DFT results

AlGaInN3 in No. 186 by PBEsol (remark: without LO-TO splitting) => highest zone-center phonon 772 cm⁻¹